DFT results

clean (010) face of orthorhombic NiSi (Pnma, shortest axis b), surface Ni atom (bonded to 4 Si, and to 2 C of the adsorbate; 0.2 Å above the adsorbate-free surface's top heavy atom) beside intact adsorbed pyridine, adsorption density 0.89 nm⁻² | r2SCAN ΔSCF on r2SCAN+rVV10 geometries (remark: its lab check passed, but had no case like this; the thin slab distorts; the surface is metastable, as it has a lower form) | Ni 2p3/2 CLS relative to the substrate component -0.53 eV | initial-state contribution to the Ni 2p3/2 core-level shift relative to the substrate peak -0.56 eV | final-state relaxation term in BE(Ni 2p3/2) − BE(substrate Ni 2p3/2) 0.03 eV